Computed values

sX-LDA gives the HgPb$_2$O$_2$Cl$_2$ (010) surface (C2/m, no. 12) (d$_{slab}$ = 3.9 Å) a computed minimum direct band gap of 3.795 eV.

r2SCAN predicts that a Ta$_{\mathrm{Zn}}$ center in orthorhombic zinc silicon nitride (Pna2$_1$, no. 33) (on 1 of 8 sublattice sites) has an a-axis length of 5.261 angstrom, a b of 6.335 angstrom, a cell parameter along the c axis of 5.021 angstrom, an average nearest-neighbor distance at the 4-coordinate dopant site of 2.177 angstrom and an atomic volume change ΔΩ/Ω$_0$ of 1.777 %.

PET-OMat-S (machine-learned potential) predicts that a Co$_{\mathrm{Ga}}$ (q = 0) center (13-fold site) in Ga$_4$CoIr$_2$ (R$\bar{3}$m, no. 166) (28 atoms per supercell, pure elements as reference) has a formation enthalpy of 1.1 eV.

PBEsol gives the CuRh$_4$ (10$\bar{1}$1) surface (R$\bar{3}$m, no. 166) (d$_{slab}$ = 4.6 Å) a density of states within about 0.2 eV of the Fermi energy of 1.601 states/eV per atom.

HSE06 predicts that a Ru$_{\mathrm{Rh}}$ center in RhSrKH$_6$ (F$\bar{4}$3m, no. 216) (on 1 of 8 sublattice sites) (remark: doubtful) has a computed widest gap in the density of states around E$_F$ of 1.940 eV.

r2SCAN gives TaAu4 (I4/m) a density of states within about 0.4 eV of the Fermi energy of 0.611 states/eV per atom, a G$_H$ of 26.29 GPa, an E$_{Hill}$ of 75.27 GPa, a second-order elastic constant C$_{11}$ of 216.0 GPa, a second-order elastic constant C$_{12}$ of 174.8 GPa and a second-order elastic constant C$_{13}$ of 161.8 GPa.

MACE-MPA-0 (machine-learned potential) gives PbHg$_2$Cu$_4$GeS$_6$Se$_2$ (Cm, no. 8) a mean atomic volume of 23 Å^3/atom.

AM05 gives a (110) surface slab of InLa (around 14 angstroms thick, outermost indium swapped out for silver) a workfunction of 2.3 eV.

PBEsol+DMFT gives the CoPtGe (11$\bar{2}$0) surface (P3m1, no. 156) (d$_{slab}$ = 6.1 Å) a computed band-gap energy of 0.0 eV.

rSCAN predicts that monoclinic NaOH (P21/m) has a computed widest gap in the density of states around E$_F$ of 3.708 eV and a computed HOMO-LUMO energy gap ΔE$_{HL}$ of 3.708 eV.

r2SCAN predicts that a V$_{\mathrm{Te}}$ (q = 0) center in Pb$_7$SSe$_4$Te$_2$ (C2/m, no. 12) (42-atom supercell) has a mean radial displacement of the defect's first coordination shell (positive outward) of -0.167 angstrom and a maximum host-atom displacement Δr$_{max}$ of 0.415 angstrom.

HSE06 predicts that the Ga$_4$Co$_3$Mn (110) surface (P4/mmm, no. 123) (d$_{slab}$ = 5.9 Å) (remark: doubtful: it includes the strain energy of another functional's geometry) has a surface energy of 0.9 J m⁻².

PBEsol+D3 predicts that the silver aluminium diselenide (11$\bar{2}$0) surface (P3m1, no. 156) (d$_{slab}$ = 7.4 Å) has a CBM depth below vacuum of 3.8 eV.

PBEsol predicts that a Ta$_{\mathrm{Zr}}$ center in B33 AlZr (on 1 of 12 sublattice sites) has a ΔE$_{sub}$ of 0.6 eV.

PBEsol predicts that a Sn$_{\mathrm{Ga}}$ center in Ga$_2$Ni$_3$La$_2$ (P2$_1$/m, no. 11) (on 1 of 8 sublattice sites) has a density of states within about 0.4 eV of the Fermi energy of 0.669 states/eV per atom.

HSE06 gives the Ruddlesden-Popper distrontium titanate (100) surface (d$_{slab}$ = 3.9 Å) a mean NN distance of 2.037 angstrom, an extent of the slab's atomic coordinates along the surface normal of 2.825 angstrom and a shortest interatomic distance of 1.799 angstrom.